DFT results

Q: What does DFT (r2SCAN) give for a (010)-oriented surface of monoclinic RbAlS3 in Cc, #9?
A: The ionization potential is 4.72 eV.